r²SCAN gives Y3OsZn2 (space group No. 123) an atomic volume of 21.7 A^3/atom. DFT-LDA gives Y2PtCuAl4 (space group No. 38) a density of electronic states g(E) within roughly 0.2 eV on either side of the Fermi level of 0.282 states/eV per atom. r2SCAN+D3(BJ) predicts that TiZr2Se3S3 (space group No. 1) (same cell size and shape as HfZr2Se3S3) has a nearest-neighbor distance averaged over all atoms of 2.527 Å and an average nearest-neighbor distance at the 6-coordinate Ti site of 2.528 Å. DFT-LDA gives PtNi2Ge3 (space group No. 123) an atomic volume of 13.4 A^3/atom. r²SCAN predicts that Na2TaBiO6 (space group R3) (at 2 GPa) has an atomic volume of 12.2 A^3/atom. r2SCAN-L predicts that SrPdIrGe2 (space group No. 119) has an atomic volume of 19.8 A^3/atom. r²SCAN gives HfTaNb (space group No. 74) a volumetric mass density of 12.63 g cm⁻³, a nearest-neighbor distance averaged over all atoms of 2.874 Å, an a-axis lattice constant of 5.347 Å, a b of 5.660 Å, a unit-cell parameter c of 7.859 Å and an average nearest-neighbor distance at the 6-coordinate Nb site of 2.735 Å. GGA-PBEsol predicts that In3Ga2P3Bi2 (space group No. 160) (remark: without LO-TO splitting) has a highest optical phonon frequency at Γ of 371 cm-1.